Computed values

DFT (LDA) run on In2Ga3AsBi4 in #160 finished: calculated energy band gap = 0.00 eV
DFT (r2SCAN) run on MgHfF6 in #12 (remark: doubtful: two programs disagree under PBEsol) finished: ΔH_f = -4.00 eV per atom
hybrid DFT (HSE06) run on BaAlCu2 in #160 finished: lowest zone-centre optic mode frequency (negative when imaginary) = 47.58 cm^-1
DFT-PBEsol run on Sc4SnO8 in C2/m finished: electron effective mass m* = 0.68 m₀
DFT-PBEsol run on AgHg2AlTe4 in #121, 1.5 GPa finished: mean atomic volume = 31.1 Å^3/atom
DFT-PBEsol run on V2MoSi2 in #127 finished: lowest zone-centre optic mode frequency (negative when imaginary) = 117.2 cm^-1, phonon-limited basal-plane resistivity at room temperature = 47.85 uOhm cm, ρ_c (phonon-limited, 300 K) = 91.65 uOhm cm, electron-phonon coupling parameter = 0.607, conduction-electron mean free path at room temperature = 2.272 nm
DFT-PBEsol run on TiHf2NbC4 in #25, at the lattice parameters of TiTa2NbC4 finished: electron-phonon coupling parameter = 0.382, conduction-electron mean free path at room temperature = 9.848 nm
DFT-PBEsol run on orthorhombic cadmium metastannate finished: lattice parameter a = 5.595 angstrom, lattice parameter b = 7.914 angstrom, unit-cell parameter c = 5.476 angstrom, mass density = 7.645 g/cm³, average distance from each atom to its closest neighbor = 2.105 angstrom [measured: a = 7.8 Å (distorted perovskite, pseudocubic cell, on the paper's own axes), density = 7.615 g/cm³ (perovskite type, X-ray cell volume)]
r²SCAN50 run on Sr2AuO2I in #166 finished: calculated energy band gap = 5.97 eV
PET-OMat-S (machine-learned potential) run on GdIr in #194 finished: K_0 = 104 GPa
HSE06+BSE run on MnNb2O6 in C2/m finished: n(589 nm) with excitonic effects = 2.177
DFT (r2SCAN) run on K3Ag3P2 in R-3m finished: ΔH_f = -0.41 eV per atom
hybrid DFT (HSE06) run on YHfNi in #129 finished: mean density of states in a window of roughly ±0.2 eV centred on E_F = 0.818 states/eV per atom
DFT (LDA) run on BaMgPd2Zn2 in #164 finished: mean atomic volume = 20.1 Å^3/atom
hybrid DFT (HSE06) run on cobalt phosphoselenide in #198, at the lattice parameters of RhPSe finished: calculated energy band gap = 1.61 eV
DFT (r2SCAN) run on ordered Ga0.25Al0.75N in #115, biaxial ε_∥ = -1%, (100) plane (remark: without LO-TO splitting) finished: highest-frequency Γ mode without LO–TO splitting = 850 cm^-1